Computed values

Compound & Theory & Shortest C–Ru bond length between adsorbate and surface [Å] & Shortest O–Ru bond length between adsorbate and surface [Å] & Maximum C–C bond distance in the adsorbate [Å] & Longest C-O bond length in the adsorbate [Å] \\
\hline
CH3C(O)2CHC(CH2)O adsorbed on the Ru(10-15) surface & rev-vdW-DF2 & 2.17 & 2.02 & 1.53 & 1.43 \\